At the GGA-PBEsol level, Sc₄Co₆InGa in P3̄m1 (remark: doubtful) shows a total magnetic moment per atom of 0.14 Bohr magnetons per atom. According to r2SCAN+rVV10, the (010) surface of TlNi3O6 in C2/m (12.7 Å film) has a total magnetic moment per atom of 0.10 Bohr magnetons per atom. According to LDA, a sheet of Zr2VTe6 in C2/m (1 layer) has a total magnetic moment per atom of 0.17 Bohr magnetons per atom. According to r2SCAN+rVV10, the (110) surface of Ti3TaCoAl5 in P4mm (4.0 Å film) has a total magnetic moment per atom of 0.36 Bohr magnetons per atom. At the GGA-PBEsol level, the (112̄0) surface plane of rubidium hexafluororuthenate(V) (RbRuF₆) in R3̄m (t_film = 7.8 Å) shows a total magnetic moment per atom of 0.38 Bohr magnetons per atom. At the GGA-PBEsol level, the (112̄0) surface plane of IrCo₂NiGa₄ in R3̄m (t_film = 10.3 Å) shows a total magnetic moment per atom of 0.01 Bohr magnetons per atom. At the GGA-PBEsol level, the (110) surface of Mn2CoZn in P4mm (6.0 Å film) shows a total magnetic moment per atom of 1.45 Bohr magnetons per atom. At the HISS level, Fe₂Co₃Ni₄ in C2/m shows a total magnetic moment per atom of 1.63 Bohr magnetons per atom. At the LDA+SOC level, the (110) surface plane of L21 CeCu₂In (t_film = 4.7 Å) shows a total magnetic moment per atom of 0.22 Bohr magnetons per atom. At the r²SCAN level, a (112̄0) slab of RbCrVCl₆ (approximately 9 Å thick, with I on the outermost Cl sites) shows a total magnetic moment per atom of 0.67 Bohr magnetons per atom. At the r2SCAN+rVV10 level, a nanosheet of NbV₃Te₈ in R3̄m (2L) shows a total magnetic moment per atom of 0.39 Bohr magnetons per atom. According to r²SCAN, CaFe₂Si₂ in Fmmm has a total magnetic moment per atom of 0.81 Bohr magnetons per atom.